{"compound": "Sn2GeS3Se3", "space_group": "P3m1", "method": "PET-OMat-S+D3(BJ) (machine-learned potential)", "formation energy [eV/atom]": -0.4}
{"compound": "Li6Ag2B (lithium silver boride)", "space_group": "Fm-3m", "method": "HSE06", "remark": "doubtful: it includes the strain energy of another functional's geometry", "formation energy [eV/atom]": 0.2}
{"compound": "ZnGeAsSb", "space_group": "Cc", "method": "r2SCAN+SOC", "remark": "doubtful: it includes the strain energy of another functional's geometry", "formation energy [eV/atom]": -0.1}
{"compound": "La2NiGe3 (lanthanum nickel germanide)", "space_group": "Pmm2", "method": "HSE06", "formation energy [eV/atom]": -0.9}